First-principles data

With PBEsol, we obtain for Se substituting for F in PbFCl [Pmmn] (under -2% of biaxial strain in the (100) plane, 1 in 8) an a-axis length of 3.987 Å, a lattice parameter b of 4.359 Å, a c-axis lattice parameter of 7.050 Å, an average distance from the dopant site to its 4 nearest neighbors of 2.804 Å and an atomic volume change ΔΩ/Ω$_0$ of 4.845 %.
Calculations on AlInZnO$_4$ [Imma, No. 74] with PBEsol yield an a-axis length of 5.916 Å, a lattice parameter b of 6.119 Å, a c-axis lattice parameter of 8.589 Å, a mass density of 5.793 g/cm³, a ⟨d$_{NN}$⟩ of 1.974 Å and an average distance from In to its 6 nearest neighbors of 2.143 Å.
Calculations on a Bi substitutional on Mg (BiMg) in HfAl$_2$MgO$_6$ [Imm2, No. 44] (1 in every 4 substituted) with PBE yield an a-axis length of 5.268 Å, a lattice parameter b of 7.533 Å, a c-axis lattice parameter of 5.101 Å, an average distance from the dopant site to its 5 nearest neighbors of 2.473 Å and an atomic volume change ΔΩ/Ω$_0$ of 2.853 %.
With PBEsol, we obtain for a Mg substitutional on Cu (MgCu) in cuprite (Cu$_2$O) (1 in every 16 substituted) an a-axis length of 4.263 Å, an average distance from the dopant site to its 2 nearest neighbors of 1.915 Å and an atomic volume change ΔΩ/Ω$_0$ of 2.133 %.